DFT results

LaPd3N2I2 (Cc)
functional: GGA-PBE
average distance from the La site to its 3 nearest neighbors: 2.421 Å